Relaxed structures from a DFT study of Mo on Al's site in Ga3AlAs4 (P-43m)

They can include metastable forms and reference structures, such as a clean host or a free molecule. Learned potentials proposed many of the starting structures, and made any amorphous part.

A periodic cell (Al5As24Ga18Mo, charge +3), relaxed in r2SCAN with forces of up to 0.13 eV/Å left:
48
Lattice="-5.6712 -5.6712 5.6712 -5.6712 5.6712 5.6712 -5.6712 0 -11.3425" pbc="T T T"
As -9.914 -1.413 -7.093
As -7.086 1.432 -7.076
Mo -11.344 -5.641 -5.667
Ga -8.452 -2.792 -5.719
Al -5.677 0 -5.654
Ga -8.475 2.805 -5.596
As -9.935 -4.242 -4.257
As -12.715 4.287 -4.285
As -7.076 -1.426 -4.241
As -9.916 1.393 -4.249
As -4.265 1.426 -4.246
Ga -2.889 -0.048 -2.876
Ga -11.391 -2.785 -2.797
Ga -8.484 -0.016 -2.824
Ga -11.247 2.801 -2.792
Ga -5.688 2.821 -2.832
As -7.081 -4.242 -1.426
As -9.898 -1.427 -1.417
As -4.273 -1.41 -1.411
As -12.744 1.426 -1.422
As -7.092 1.414 -1.417
As -9.918 4.274 -1.399
Ga -8.511 -2.869 0
Al -11.316 -0.005 -0.01
Al -5.701 -0.01 0.007
Ga -8.502 2.814 -0.002
As -12.741 -1.404 1.41
As -7.121 -1.431 1.417
As -9.918 1.415 1.411
As -4.276 1.424 1.418
As -7.097 4.278 1.398
Ga -5.624 -2.785 2.795
Ga -8.534 -0.017 2.823
Ga -11.331 2.817 2.822
Ga -5.764 2.804 2.785
Ga -14.129 -0.046 2.873
Ga -2.875 0.075 2.875
As -9.942 -1.425 4.24
As -7.093 1.391 4.242
As -7.083 -4.248 4.266
As -4.306 4.293 4.283
Ga -8.538 2.795 5.59
Ga -8.567 -2.789 5.718
Al -11.34 0.002 5.653
Al -5.669 0.009 5.668
As -7.099 -1.406 7.089
As -9.931 1.43 7.08
Ga -8.464 0.076 8.459

A periodic cell (Al5As24Ga18Mo, charge +1, atomic moments summing to 1.8 μB), relaxed in r2SCAN with forces of up to 0.12 eV/Å left:
48
Lattice="-5.6712 -5.6712 5.6712 -5.6712 5.6712 5.6712 -5.6712 0 -11.3425" pbc="T T T"
Ga -8.524 0.03 -8.486
As -7.086 1.427 -7.083
Ga -8.485 -2.808 -5.699
Al -5.67 0.003 -5.667
Ga -8.493 2.825 -5.637
As -7.086 -1.415 -4.254
As -9.918 1.405 -4.251
As -9.907 -4.233 -4.233
Ga -2.866 -0.028 -2.862
Ga -11.364 -2.808 -2.816
Ga -8.494 -0.003 -2.831
Ga -11.301 2.82 -2.821
Ga -5.674 2.833 -2.831
As -7.085 -4.244 -1.42
As -9.915 -1.413 -1.415
As -4.269 -1.416 -1.419
As -12.758 1.424 -1.421
As -7.086 1.418 -1.416
As -9.921 4.261 -1.409
Ga -8.507 -2.841 -0.003
Al -11.338 0.004 -0.003
Al -5.678 0.003 0.002
Ga -8.507 2.83 -0.004
As -9.928 -4.243 1.415
As -12.745 -1.414 1.417
As -7.099 -1.415 1.412
As -9.925 1.418 1.413
As -4.259 1.424 1.42
As -7.094 4.259 1.406
Ga -5.651 -2.808 2.812
Ga -8.519 -0.004 2.827
Ga -11.34 2.833 2.825
Ga -5.713 2.823 2.819
Ga -14.149 -0.027 2.858
As -7.109 -4.233 4.231
As -9.929 -1.414 4.25
As -7.095 1.404 4.247
As -4.247 4.243 4.244
As -4.255 -1.41 4.252
Ga -8.523 2.819 5.634
Mo -5.679 -5.661 5.677
Ga -8.53 -2.809 5.694
Al -11.346 0.001 5.665
Al -5.673 0.008 5.671
As -7.091 -1.407 7.09
As -9.932 1.425 7.084
As -7.107 4.232 7.105
Ga -8.493 0.032 8.484

A periodic cell (Al5As24Ga18Mo, charge -1), relaxed in r2SCAN with forces of up to 0.14 eV/Å left:
48
Lattice="-5.6712 -5.6712 5.6712 -5.6712 5.6712 5.6712 -5.6712 0 -11.3425" pbc="T T T"
As -7.086 1.405 -7.106
Ga -8.521 -2.839 -5.676
Al -5.675 -0.011 -5.692
Ga -8.512 2.815 -5.697
As -9.944 -4.275 -4.274
As -7.09 -1.418 -4.267
As -9.935 1.405 -4.262
As -4.264 1.407 -4.273
Ga -11.339 -2.838 -2.851
Ga -5.684 -2.842 -2.841
Ga -8.518 -0.009 -2.849
Ga -2.842 0.003 -2.847
Ga -11.366 2.815 -2.842
Ga -5.678 2.826 -2.848
As -9.934 -1.414 -1.415
As -4.26 -1.432 -1.432
As -12.772 1.401 -1.415
As -7.093 1.404 -1.427
As -9.929 4.24 -1.43
Ga -8.518 -2.842 -0.011
Al -11.361 -0.011 0.003
Al -5.669 -0.011 -0.017
Ga -8.517 2.827 -0.011
As -12.768 -1.434 1.416
As -7.098 -1.416 1.397
As -9.938 1.408 1.411
As -4.259 1.405 1.399
As -7.105 4.24 1.408
Ga -5.694 -2.837 2.833
Ga -14.187 -0.001 2.826
Ga -8.517 -0.009 2.829
Ga -2.853 -0.016 2.833
Ga -5.668 2.82 2.825
As -9.944 -1.415 4.246
As -7.098 1.405 4.246
As -7.086 -4.275 4.259
As -4.271 -1.419 4.252
As -12.769 1.408 4.253
As -4.264 4.248 4.252
Ga -8.513 -2.838 5.651
Al -11.359 -0.01 5.674
Al -5.684 -0.01 5.666
Ga -8.521 2.814 5.681
Mo -5.681 5.654 5.667
As -7.097 -1.421 7.078
As -9.949 1.407 7.089
As -7.103 4.244 7.081
Ga -8.515 -0.015 8.493

A periodic cell (Al5As24Ga18Mo, charge -1, atomic moments summing to 1.6 μB), relaxed in r2SCAN with forces of up to 0.12 eV/Å left:
48
Lattice="-5.6712 -5.6712 5.6712 -5.6712 5.6712 5.6712 -5.6712 0 -11.3425" pbc="T T T"
As -7.071 1.411 -7.11
Ga -8.502 -2.824 -5.664
Al -5.656 0.016 -5.68
Ga -8.491 2.833 -5.706
Mo -11.359 5.561 -5.646
As -9.93 -4.281 -4.302
As -7.08 -1.383 -4.262
As -9.924 1.434 -4.262
Ga -11.316 -2.847 -2.864
Ga -14.127 -0.005 -2.879
Ga -5.682 -2.818 -2.842
Ga -8.506 0.022 -2.84
Ga -2.834 0.001 -2.821
Ga -11.362 2.839 -2.834
As -15.532 -1.38 -1.462
As -7.1 -4.245 -1.427
As -9.924 -1.399 -1.419
As -4.266 -1.421 -1.413
As -12.763 1.417 -1.412
As -7.081 1.431 -1.419
As -9.921 4.26 -1.425
Ga -8.506 -2.816 -0.005
Al -11.347 0.006 0
Al -5.671 0.01 0
Ga -8.508 2.848 -0.002
As -9.911 -4.243 1.421
As -12.749 -1.426 1.411
As -7.09 -1.399 1.412
As -9.933 1.429 1.415
As -4.256 1.427 1.41
As -7.096 4.258 1.422
As -1.517 -1.42 1.488
Ga -11.331 -2.819 2.837
Ga -14.178 -0.003 2.815
Ga -8.508 0.02 2.834
Ga -5.651 2.851 2.842
Ga -5.692 -2.843 2.853
Ga -2.892 0.007 2.876
As -7.061 -4.289 4.287
As -9.928 -1.389 4.259
As -4.282 -1.421 4.283
As -7.092 1.433 4.259
Ga -8.499 -2.835 5.65
Al -11.36 0.008 5.676
Al -5.674 0.007 5.671
Ga -8.539 2.819 5.697
As -7.06 -1.425 7.056
As -9.948 1.4 7.109

A periodic cell (Al5As24Ga18Mo, charge -3), relaxed in r2SCAN with forces of up to 0.13 eV/Å left:
48
Lattice="-5.6712 -5.6712 5.6712 -5.6712 5.6712 5.6712 -5.6712 0 -11.3425" pbc="T T T"
As -7.059 1.406 -7.121
Al -5.652 0.022 -5.674
Ga -8.479 2.839 -5.732
Ga -8.543 -2.853 -5.617
Mo -11.369 5.469 -5.635
As -9.983 -4.385 -4.358
As -7.092 -1.356 -4.258
As -9.933 1.456 -4.272
Ga -11.269 -2.882 -2.902
Ga -14.12 -0.018 -2.881
Ga -5.691 -2.787 -2.837
Ga -8.517 0.05 -2.841
Ga -2.815 0.03 -2.812
Ga -11.388 2.845 -2.823
As -15.526 -1.367 -1.459
As -7.107 -4.23 -1.418
As -9.936 -1.373 -1.421
As -4.266 -1.412 -1.41
As -12.777 1.419 -1.397
As -7.073 1.439 -1.424
As -9.923 4.261 -1.422
Ga -8.503 -2.762 -0.008
Al -11.353 0.014 0.004
Al -5.668 0.016 -0.005
Ga -8.509 2.854 -0.002
As -9.899 -4.227 1.407
As -12.746 -1.421 1.412
As -7.08 -1.372 1.414
As -9.944 1.439 1.422
As -4.248 1.428 1.396
As -7.098 4.262 1.416
As -1.537 -1.422 1.501
Ga -11.322 -2.797 2.832
Ga -14.191 0.022 2.805
Ga -8.5 0.046 2.832
Ga -5.622 2.865 2.832
Ga -5.734 -2.876 2.885
Ga -2.902 0.004 2.881
As -6.999 -4.388 4.34
As -9.916 -1.368 4.255
As -4.294 -1.44 4.292
As -7.081 1.454 4.265
Ga -8.455 -2.866 5.605
Al -11.361 0.016 5.672
Al -5.674 -0.009 5.671
Ga -8.552 2.82 5.714
As -7.045 -1.45 7.044
As -9.955 1.396 7.121

A periodic cell (Al5As24Ga18Mo, charge -3, atomic moments summing to 1.2 μB), relaxed in r2SCAN with forces of up to 0.12 eV/Å left:
48
Lattice="-5.6712 -5.6712 5.6712 -5.6712 5.6712 5.6712 -5.6712 0 -11.3425" pbc="T T T"
As -7.089 1.405 -7.118
Al -5.672 0.015 -5.705
Ga -8.503 2.858 -5.723
Ga -8.528 -2.869 -5.638
As -9.93 -4.352 -4.283
As -12.722 -1.45 -4.28
As -7.083 -1.383 -4.268
As -9.933 1.446 -4.269
Ga -11.283 -2.878 -2.87
Ga -8.516 0.031 -2.856
Ga -2.848 0.027 -2.866
Ga -5.684 -2.809 -2.829
Ga -14.145 -0.052 -2.847
Ga -11.392 2.836 -2.829
As -7.072 -4.222 -1.371
As -15.592 -1.356 -1.409
As -9.929 -1.381 -1.414
As -4.252 -1.411 -1.428
As -12.767 1.386 -1.395
As -7.082 1.428 -1.424
As -9.923 4.252 -1.427
Ga -8.507 -2.787 0.002
Al -11.356 -0.002 0.021
Al -5.66 0.01 -0.015
Ga -8.515 2.846 -0.004
As -9.946 -4.228 1.373
As -12.759 -1.422 1.432
As -7.087 -1.37 1.411
As -1.442 -1.394 1.439
As -9.94 1.43 1.427
As -4.248 1.402 1.404
As -7.096 4.249 1.415
Ga -5.709 -2.859 2.847
Ga -11.332 -2.817 2.831
Ga -2.864 -0.039 2.849
Ga -5.624 2.857 2.842
Ga -14.158 0.029 2.853
Ga -8.499 0.036 2.852
As -7.085 -4.318 4.246
As -9.933 -1.378 4.262
As -4.281 -1.442 4.277
As -7.08 1.444 4.27
Ga -8.484 -2.856 5.628
Al -11.345 0.018 5.703
Al -5.671 -0.014 5.672
Ga -8.516 2.85 5.715
Mo -5.703 5.644 5.67
As -9.918 1.4 7.116

A periodic cell (Al5As24Ga18Mo, charge -2, atomic moments summing to 0.6 μB), relaxed in r2SCAN:
48
Lattice="-5.6712 -5.6712 5.6712 -5.6712 5.6712 5.6712 -5.6712 0 -11.3425" pbc="T T T"
As -7.076 1.399 -7.122
Ga -8.537 -2.854 -5.653
Al -5.668 -0.002 -5.692
Ga -8.498 2.821 -5.722
As -9.973 -4.329 -4.325
As -7.094 -1.396 -4.27
As -9.937 1.426 -4.27
Ga -11.309 -2.862 -2.884
Ga -8.519 0.014 -2.851
Ga -5.69 -2.823 -2.843
Ga -2.829 0.017 -2.828
Ga -11.385 2.821 -2.833
As -7.102 -4.256 -1.421
As -15.562 -1.397 -1.449
As -9.936 -1.401 -1.422
As -4.268 -1.427 -1.427
As -12.78 1.398 -1.408
As -7.088 1.418 -1.429
As -9.929 4.246 -1.435
Ga -8.516 -2.818 -0.014
Al -11.363 -0.009 0.002
Al -5.675 -0.005 -0.014
Ga -8.52 2.836 -0.012
As -9.925 -4.256 1.4
As -12.764 -1.436 1.414
As -7.098 -1.403 1.401
As -9.946 1.417 1.411
As -4.259 1.406 1.395
As -7.11 4.242 1.412
As -1.498 -1.436 1.46
Ga -11.338 -2.827 2.824
Ga -14.195 0.014 2.808
Ga -8.513 0.015 2.829
Ga -5.645 2.837 2.827
Ga -5.714 -2.859 2.856
Ga -2.883 -0.017 2.853
As -9.934 -1.398 4.25
As -7.042 -4.33 4.299
As -4.288 -1.433 4.273
As -7.094 1.426 4.253
Ga -8.488 -2.859 5.627
Al -11.366 -0.007 5.674
Al -5.683 -0.013 5.665
Ga -8.544 2.811 5.695
Mo -5.697 5.546 5.684
As -7.072 -1.438 7.051
As -9.958 1.393 7.103
Ga -8.483 -0.027 8.47

A periodic cell (Al5As24Ga18Mo, charge -2, atomic moments summing to 2.2 μB), relaxed in r2SCAN with forces of up to 0.11 eV/Å left:
48
Lattice="-5.6712 -5.6712 5.6712 -5.6712 5.6712 5.6712 -5.6712 0 -11.3425" pbc="T T T"
As -7.104 1.394 -7.124
Al -5.689 0.001 -5.714
Ga -8.518 2.845 -5.725
Ga -8.52 -2.877 -5.647
As -7.092 -1.397 -4.27
As -9.94 1.426 -4.276
As -9.881 -4.346 -4.237
Ga -11.303 -2.89 -2.869
Ga -14.142 -0.051 -2.869
Ga -8.523 0.016 -2.858
Ga -2.893 -0.009 -2.896
Ga -5.689 -2.824 -2.84
Ga -11.389 2.823 -2.837
As -7.068 -4.239 -1.38
As -9.936 -1.401 -1.426
As -4.264 -1.428 -1.427
As -12.772 1.379 -1.409
As -7.091 1.42 -1.434
As -9.931 4.238 -1.428
Ga -8.517 -2.81 -0.013
Al -11.358 -0.012 0.007
Al -5.677 -0.001 -0.02
Mo -0.039 -0.005 -0.004
Ga -8.52 2.827 -0.011
As -9.966 -4.238 1.362
As -12.766 -1.434 1.416
As -7.099 -1.394 1.4
As -9.945 1.418 1.418
As -4.262 1.394 1.4
As -7.105 4.236 1.409
As -1.464 -1.404 1.458
Ga -5.715 -2.873 2.832
Ga -11.341 -2.826 2.824
Ga -8.51 0.016 2.838
Ga -5.641 2.844 2.838
Ga -14.14 -0.009 2.871
Ga -2.89 -0.045 2.855
As -7.148 -4.319 4.183
As -4.293 -1.463 4.277
As -9.939 -1.396 4.255
As -7.091 1.423 4.258
Ga -8.506 -2.873 5.625
Al -11.345 0.001 5.698
Al -5.682 -0.025 5.665
Ga -8.516 2.836 5.704
As -7.064 -1.466 7.051
As -9.924 1.389 7.106
As -9.913 -1.363 9.905

A periodic cell (Al5As24Ga18Mo, atomic moments summing to 0.9 μB), relaxed in r2SCAN with forces of up to 0.12 eV/Å left:
48
Lattice="-5.6712 -5.6712 5.6712 -5.6712 5.6712 5.6712 -5.6712 0 -11.3425" pbc="T T T"
As -7.075 1.419 -7.093
Ga -8.494 -2.815 -5.682
Al -5.663 0.005 -5.674
Ga -8.502 2.821 -5.672
As -9.919 -4.243 -4.251
As -7.083 -1.404 -4.258
As -9.919 1.407 -4.253
Ga -11.344 -2.814 -2.829
Ga -5.674 -2.831 -2.844
Ga -8.498 0.005 -2.832
Ga -2.849 -0.016 -2.844
Ga -11.327 2.821 -2.83
As -7.094 -4.246 -1.423
As -9.92 -1.403 -1.411
As -4.261 -1.424 -1.417
As -12.76 1.419 -1.413
As -7.081 1.422 -1.415
As -9.921 4.257 -1.417
Ga -8.508 -2.831 -0.003
Al -11.347 0.002 0.003
Al -5.669 0.002 -0.003
Mo -0.007 0.006 0.005
Ga -8.507 2.838 -0.003
As -9.921 -4.246 1.417
As -12.754 -1.426 1.414
As -7.094 -1.406 1.408
As -9.931 1.423 1.412
As -4.256 1.421 1.412
As -7.093 4.257 1.414
Ga -11.34 -2.831 2.839
Ga -5.67 -2.815 2.826
Ga -14.165 -0.017 2.838
Ga -8.516 0.004 2.828
Ga -2.841 0.017 2.841
Ga -5.686 2.826 2.83
As -7.096 -4.243 4.249
As -9.933 -1.402 4.253
As -4.252 -1.406 4.251
As -7.095 1.407 4.251
As -4.258 4.248 4.255
Ga -8.521 -2.814 5.676
Al -11.354 0.005 5.671
Al -5.673 0.003 5.671
Ga -8.517 2.816 5.667
As -7.094 -1.405 7.092
As -9.942 1.416 7.093
As -7.095 4.237 7.094
Ga -8.503 0.018 8.499

A periodic cell (Al5As24Ga18Mo, atomic moments summing to 2.4 μB), relaxed in r2SCAN with forces of up to 0.12 eV/Å left:
48
Lattice="-5.6712 -5.6712 5.6712 -5.6712 5.6712 5.6712 -5.6712 0 -11.3425" pbc="T T T"
As -9.959 -1.428 -7.051
As -7.077 1.413 -7.099
Ga -8.487 -2.83 -5.684
Al -5.659 0.007 -5.676
Ga -8.475 2.837 -5.68
Mo -11.35 5.541 -5.662
As -9.916 -4.267 -4.287
As -7.086 -1.401 -4.265
As -9.92 1.44 -4.265
Ga -11.336 -2.847 -2.857
Ga -14.103 0.017 -2.905
Ga -5.679 -2.824 -2.844
Ga -8.505 0.016 -2.845
Ga -2.853 -0.001 -2.833
Ga -11.338 2.85 -2.837
As -15.484 -1.399 -1.503
As -7.092 -4.241 -1.422
As -9.919 -1.413 -1.432
As -4.274 -1.412 -1.416
As -12.746 1.422 -1.427
As -7.085 1.426 -1.42
As -9.915 4.264 -1.424
Ga -8.505 -2.82 -0.003
Al -11.333 0.003 -0.009
Al -5.683 0.005 0.008
Ga -8.508 2.84 -0.004
As -9.92 -4.239 1.415
As -12.74 -1.415 1.414
As -7.092 -1.415 1.43
As -9.928 1.425 1.415
As -4.271 1.425 1.426
As -7.103 4.263 1.42
As -1.547 -1.415 1.511
Ga -11.334 -2.825 2.838
Ga -14.161 -0.003 2.828
Ga -8.508 0.016 2.839
Ga -5.68 2.854 2.836
Ga -5.675 -2.848 2.853
Ga -2.915 0.019 2.903
As -7.093 -4.268 4.282
As -9.926 -1.401 4.259
As -7.096 1.44 4.263
Ga -8.525 -2.83 5.679
Al -11.357 0.003 5.673
Al -5.674 0.016 5.671
Ga -8.546 2.832 5.677
As -7.056 -1.427 7.051
As -9.941 1.407 7.098

A periodic cell (Al5As24Ga18Mo, charge +2, atomic moments summing to 0.9 μB), relaxed in r2SCAN with forces of up to 0.13 eV/Å left:
48
Lattice="-5.6712 -5.6712 5.6712 -5.6712 5.6712 5.6712 -5.6712 0 -11.3425" pbc="T T T"
As -7.079 1.427 -7.084
Ga -8.465 -2.803 -5.712
Al -5.67 0.003 -5.66
Ga -8.48 2.812 -5.622
As -7.082 -1.419 -4.252
As -9.913 1.399 -4.251
As -12.728 4.232 -4.262
As -9.934 -4.227 -4.249
Ga -2.877 -0.045 -2.87
Ga -11.368 -2.792 -2.8
Ga -8.483 -0.007 -2.826
Ga -11.279 2.81 -2.811
Ga -5.681 2.832 -2.831
As -7.086 -4.24 -1.427
As -9.905 -1.412 -1.413
As -4.272 -1.414 -1.412
As -12.748 1.419 -1.419
As -7.088 1.423 -1.416
As -9.923 4.265 -1.404
Ga -8.507 -2.847 -0.003
Al -11.325 0.002 -0.002
Al -5.69 0.002 0.001
Ga -8.507 2.832 -0.003
As -9.928 -4.239 1.423
As -12.742 -1.412 1.41
As -7.106 -1.415 1.411
As -9.924 1.423 1.412
As -4.27 1.423 1.417
As -7.093 4.265 1.403
Ga -5.645 -2.794 2.796
Ga -8.532 -0.008 2.821
Ga -11.336 2.831 2.823
Ga -5.737 2.812 2.808
Ga -14.141 -0.044 2.866
Ga -2.865 0.053 2.863
As -7.079 -4.228 4.248
As -9.934 -1.417 4.247
As -4.25 -1.419 4.248
As -7.101 1.398 4.247
As -4.3 4.241 4.272
Ga -8.534 2.808 5.62
Mo -5.679 -5.648 5.678
Ga -8.551 -2.803 5.706
Al -11.346 0.002 5.658
Al -5.67 0.012 5.669
As -7.095 -1.413 7.093
As -9.938 1.422 7.086
Ga -8.478 0.053 8.476

A periodic cell (Al11As48Ga36Mo, charge +1, atomic moments summing to 1.7 μB), relaxed in r2SCAN:
96
Lattice="5.6712 11.3425 5.6712 5.6712 5.6712 -11.3425 -5.6712 11.3425 -5.6712" pbc="T T T"
Ga 2.839 11.341 -14.172
Ga 0.021 14.159 -14.154
Ga 2.854 16.994 -14.156
As 4.256 12.758 -12.755
As 1.419 15.597 -12.751
As 4.258 18.436 -12.753
As 4.253 24.093 -12.758
Ga 2.821 8.522 -11.311
Al 0.007 11.345 -11.336
Al 5.671 11.341 -11.339
Ga 2.844 14.174 -11.336
Al 0 17.009 -11.336
Al 5.673 17.006 -11.338
Ga 2.834 19.844 -11.336
Al 5.672 22.676 -11.339
Mo 5.674 28.326 -11.333
As 4.249 9.937 -9.919
As 1.416 12.766 -9.926
As 7.084 12.76 -9.928
As -1.421 15.601 -9.924
As 4.251 15.603 -9.922
As 1.412 18.43 -9.927
As 7.086 18.438 -9.925
As 4.254 21.268 -9.923
Ga 2.809 5.702 -8.485
Ga -0.006 8.514 -8.5
Ga 5.642 8.518 -8.487
Ga 8.5 11.337 -8.511
Ga -2.818 11.374 -8.53
Ga 2.831 11.352 -8.498
Ga 0.003 14.184 -8.509
Ga 5.664 14.172 -8.511
Ga 2.835 17.017 -8.503
Ga 8.489 16.992 -8.522
Ga 5.667 19.844 -8.501
Ga 2.836 22.68 -8.505
As 4.25 7.088 -7.075
As 1.416 9.929 -7.091
As 7.09 9.922 -7.09
As -1.407 12.759 -7.09
As 4.255 12.763 -7.083
As 1.418 15.6 -7.09
As 7.076 15.598 -7.092
As 4.254 18.432 -7.081
As 1.415 21.271 -7.091
As 7.09 21.263 -7.089
As 4.25 24.097 -7.082
Ga 2.84 2.843 -5.673
Al 0.004 5.673 -5.661
Ga 2.83 8.512 -5.665
Al 0.004 11.337 -5.668
Al 5.664 11.334 -5.674
Ga -2.818 14.19 -5.697
Ga 2.832 14.177 -5.669
Ga 8.482 14.155 -5.695
Al -0.006 17.006 -5.676
Al 5.664 17.009 -5.668
Ga 2.83 19.848 -5.674
Ga -2.816 8.488 -5.648
As 1.414 7.094 -4.253
As -1.411 9.925 -4.25
As 4.25 9.928 -4.251
As -4.258 12.764 -4.256
As 1.414 12.759 -4.258
As 7.081 12.754 -4.255
As 4.249 15.601 -4.253
As 1.415 18.425 -4.259
As 7.073 18.437 -4.255
As 4.25 21.269 -4.258
As -1.42 15.593 -4.25
As 9.903 15.585 -4.235
Ga -0.028 19.826 -2.857
Ga 0.029 2.852 -2.848
Ga 2.842 5.68 -2.838
Ga 0.004 8.503 -2.824
Ga 5.671 8.506 -2.837
Ga 2.837 11.346 -2.834
Ga 0.004 14.173 -2.833
Ga 5.665 14.176 -2.839
Ga 2.834 17.01 -2.831
As 1.421 4.266 -1.419
As 4.257 7.092 -1.415
As 1.418 9.931 -1.419
As 4.259 12.76 -1.416
As 1.417 15.597 -1.415
As 7.081 15.596 -1.418
As 4.259 18.425 -1.417
As 1.429 21.259 -1.435
Ga 2.829 8.501 -0.004
Al 5.671 11.337 -0.004
Ga 2.838 14.172 -0.001
As 4.248 9.927 1.408
As 7.085 12.765 1.404
As 4.25 15.592 1.421
As 1.415 18.425 1.417
As 4.265 12.751 4.267

A periodic cell (Al11As48Ga36Mo, charge +1, atomic moments summing to 1.8 μB), relaxed in r2SCAN:
96
Lattice="5.6712 11.3425 5.6712 5.6712 5.6712 -11.3425 -5.6712 11.3425 -5.6712" pbc="T T T"
As 1.427 18.435 -15.584
Ga 2.842 11.342 -14.169
Ga 0.027 14.162 -14.158
Ga 2.859 16.985 -14.153
As 4.256 12.762 -12.755
As 4.258 18.436 -12.753
As 4.249 24.085 -12.761
As 1.417 15.596 -12.743
Ga 2.815 8.528 -11.31
Al 0.003 11.344 -11.334
Al 5.672 11.35 -11.339
Ga -2.828 14.183 -11.343
Ga 2.843 14.176 -11.332
Al 0.002 17.017 -11.332
Al 5.672 17.006 -11.339
Ga 2.833 19.845 -11.336
Al 5.669 22.674 -11.342
As 4.254 9.938 -9.921
As 1.417 12.76 -9.924
As 7.086 12.764 -9.925
As -1.415 15.599 -9.925
As 4.255 15.601 -9.921
As 1.417 18.432 -9.92
As 7.086 18.436 -9.924
As 4.254 21.265 -9.924
As 7.086 24.087 -9.924
Ga 2.814 5.697 -8.486
Ga -0.002 8.513 -8.497
Ga 5.643 8.522 -8.486
Ga 2.83 11.349 -8.498
Ga 8.496 11.336 -8.516
Ga -2.818 11.368 -8.526
Ga 0.005 14.184 -8.51
Ga 5.662 14.172 -8.509
Ga 2.832 17.012 -8.504
Ga 8.484 16.982 -8.526
Ga 5.666 19.847 -8.502
Ga 2.837 22.677 -8.506
As 4.251 7.087 -7.075
As 1.415 9.928 -7.083
As 7.09 9.922 -7.085
As -1.406 12.758 -7.089
As 4.252 12.76 -7.084
As 1.414 15.599 -7.085
As 7.072 15.595 -7.085
As 4.25 18.43 -7.088
As 9.911 18.44 -7.097
As 1.413 21.267 -7.091
As 7.085 21.269 -7.09
As 4.254 24.098 -7.089
Al 0.004 5.675 -5.666
Ga 2.831 8.513 -5.664
Al 0.008 11.346 -5.666
Al 5.666 11.341 -5.675
Ga -2.817 14.193 -5.697
Ga 2.83 14.178 -5.673
Ga 8.482 14.154 -5.697
Al -0.005 17.012 -5.674
Al 5.658 17.013 -5.671
Ga 2.829 19.848 -5.678
Ga -2.819 8.49 -5.64
As 1.417 7.088 -4.252
As -1.403 9.926 -4.251
As 4.256 9.929 -4.255
As 1.419 12.761 -4.251
As 4.249 15.596 -4.256
As 1.419 18.426 -4.253
As 7.073 18.429 -4.252
As 4.25 21.26 -4.255
As 7.085 12.753 -4.249
As -1.416 15.594 -4.25
As 9.914 15.587 -4.248
Ga 0.029 2.856 -2.852
Ga -0.031 19.826 -2.857
Ga 2.843 5.678 -2.838
Ga 0.008 8.504 -2.826
Ga 5.667 8.507 -2.838
Ga 2.836 11.341 -2.837
Ga 0.004 14.174 -2.835
Ga 5.662 14.177 -2.84
Ga 2.833 17.006 -2.832
As 1.419 4.267 -1.415
As 4.256 7.089 -1.416
As 1.418 9.929 -1.414
As 4.251 12.759 -1.419
As 1.416 15.594 -1.414
As 7.083 15.59 -1.417
As 4.25 18.428 -1.416
As 1.422 21.256 -1.426
Mo -0.002 0.004 -0.001
Ga 2.831 8.501 -0.007
Al 5.669 11.342 -0.011
Ga 2.838 14.175 -0.001
As 4.253 9.924 1.403
As 7.086 12.759 1.405
As 4.252 15.597 1.417

A periodic cell (Al11As48Ga36Mo, charge -1), relaxed in r2SCAN:
96
Lattice="5.6712 11.3425 5.6712 5.6712 5.6712 -11.3425 -5.6712 11.3425 -5.6712" pbc="T T T"
As 1.4 18.413 -15.611
As 4.255 12.756 -12.757
As 1.418 15.595 -12.758
As 4.26 18.43 -12.752
As 4.251 24.1 -12.76
Al -0.002 17.011 -11.35
Al 0.002 11.342 -11.341
Ga 2.833 14.177 -11.346
Ga 2.838 19.853 -11.339
As 4.256 9.922 -9.923
As 1.419 12.758 -9.923
As -1.418 15.596 -9.93
As 4.256 15.592 -9.926
As 1.415 18.428 -9.928
As 7.082 18.431 -9.93
As 4.258 21.272 -9.924
As 7.089 24.1 -9.922
Ga 5.686 8.503 -8.504
Ga 2.838 11.333 -8.509
Ga -0.007 14.172 -8.509
Ga 5.677 14.178 -8.501
Ga 2.839 17.013 -8.509
Ga 5.674 19.852 -8.504
Ga 2.835 22.682 -8.5
Ga 8.503 22.685 -8.509
Ga 5.657 25.518 -8.505
As 4.252 7.087 -7.088
As 1.412 9.924 -7.088
As 7.086 9.935 -7.075
As -1.418 12.759 -7.089
As 4.251 12.757 -7.088
As 1.416 15.594 -7.094
As 7.088 15.593 -7.087
As 4.258 18.427 -7.087
As 9.939 18.415 -7.072
As 1.412 21.268 -7.084
As 7.084 21.276 -7.086
As 4.253 24.093 -7.079
Al 0 5.671 -5.668
Ga 2.832 8.5 -5.677
Al -0.009 11.34 -5.673
Al 5.665 11.342 -5.665
Ga -2.833 14.174 -5.654
Ga 2.834 14.177 -5.671
Ga 8.509 14.176 -5.654
Al 0.005 17.014 -5.676
Al 5.681 17.013 -5.67
Ga 2.838 19.847 -5.672
Ga 8.508 19.846 -5.68
As -1.416 9.923 -4.253
As 4.246 9.922 -4.255
As 1.412 12.757 -4.255
As -1.405 15.606 -4.255
As 4.257 15.597 -4.257
As 9.942 15.61 -4.266
As 1.421 18.422 -4.261
As 4.264 21.264 -4.262
As 1.417 7.086 -4.25
As 7.079 12.751 -4.248
As 7.09 18.429 -4.25
Ga 2.833 5.662 -2.833
Ga -0.005 8.506 -2.837
Ga 5.67 8.506 -2.837
Ga 2.832 11.342 -2.831
Ga -2.838 11.351 -2.838
Ga 0.002 14.181 -2.832
Ga 5.669 14.176 -2.831
Ga -2.833 17.012 -2.832
Ga 2.84 17.012 -2.835
Ga 8.506 16.994 -2.833
Ga 0.015 19.848 -2.831
Ga 5.672 19.843 -2.84
Ga 2.836 22.666 -2.834
As 1.419 4.25 -1.414
As 4.252 7.086 -1.419
As 1.415 9.92 -1.414
As 4.253 12.756 -1.411
As 1.417 15.6 -1.412
As 7.078 15.594 -1.406
As 4.262 18.423 -1.417
As 1.404 21.28 -1.399
Al -0.001 5.662 0
Ga 2.84 8.506 0.007
Al 0 11.341 0.002
Al 5.671 11.342 0.012
Ga 2.837 14.18 0.005
Ga 8.5 14.171 0.001
Al 0 17.023 0.002
Ga 2.835 19.847 -0.012
As 1.415 7.083 1.417
As 4.254 9.922 1.419
As 7.09 12.758 1.422
As 4.255 15.604 1.414
Ga 2.837 11.351 2.839
Ga 5.66 14.174 2.84
Mo 5.669 11.343 5.669
